## 3R-indium(II) selenide
r²SCAN+rVV10 results
a-axis lattice constant: 4.019 Å
cell length c: 25.25 Å
measured: a = 4, c = 24.946 Å (γ-3R, single crystal)

## MnBiSe2Br (space group Pnma)
DFT (PBEsol) results
remark: not the ground state
magnetization M: 1.00 μB per atom

## ScSi4TiZr4 (space group P4/m, #83), germanium-on-silicon substitution, on 1 of 16 sublattice sites
DFT (PBEsol) results
electronic density of states near the Fermi level (within about 0.4 eV): 0.828 states/eV per atom

## MgNiSc(1 0 1) surface (space group P4/mmm, #123), 9.1 Å slab
DFT (r2SCAN) results
electron work function: 3.58 eV

## Ge2La2Sc, (100) film, roughly 8 angstroms thick, using the ordered phase's crystallographic axes, outermost lanthanum atoms replaced by yttrium
DFT (PBEsol) results
average nearest-neighbor distance: 2.801 Å
geometric thickness (center to center of the outermost atoms): 5.910 Å
nearest-neighbour distance from a substitution site to the rest of the slab: 2.939 Å

## AgCd2GaO4 (space group I-42m), (100) surface, 12.8 Å film
hybrid DFT (HSE06) results
remark: doubtful: it includes the strain energy of another functional's geometry
γ_surf: 1.13 J/m^2

## PtSi2Ti2 (space group P4/mbm, #127)
r²SCAN+SOC results
theoretical E_gap: 0.00 eV

## AgPd8Zn2 (space group Immm, #71)
hybrid DFT (HSE06) results
electronic density of states near the Fermi level (within about 0.4 eV): 0.574 states/eV per atom

## ordered Sn0.25Ge0.75(11-20) surface (space group R-3, #148), 5.2 Å slab
r²SCAN+SOC results
electronic density of states near the Fermi level (within about 0.2 eV): 0.337 states/eV per atom

## Cr4Ru, (100) film, roughly 10 Å in thickness, a {210} face of the cubic parent, outermost chromium substituted with tungsten
hybrid DFT (HSE06) results
theoretical E_gap: 0.00 eV

## Ag2S6TeV3 (space group P-62m, #189), zinc-on-silver substitution, on 1 of 6 sublattice sites
DFT (r2SCAN) results
electronic density of states near the Fermi level (within about 0.4 eV): 0.357 states/eV per atom

## As2Au3H3La3P (space group R3, #146)
vdW-DF2 results
G_Hill: 29.44 GPa
modulus of elasticity (Hill average): 75.25 GPa
frequency of the highest optical mode at Γ in the computed cell: 1238 cm-1
VRH Poisson's ratio: 0.278
polycrystalline longitudinal elastic wave velocity vl: 3.482 km/s
speed of sound (shear waves, polycrystal): 1.931 km/s